DFT results

YLuCl3F3 in Fmm2 | AM05 (remark: doubtful: it includes the strain energy of another functional's geometry) | mixing enthalpy with respect to Fm-3m YLuF6 and Fm-3m YLuCl6 8.689 meV/atom
YLuCl5F in I4mm | AM05 (remark: doubtful: it includes the strain energy of another functional's geometry) | mixing enthalpy with respect to Fm-3m YLuF6 and Fm-3m YLuCl6 14.63 meV/atom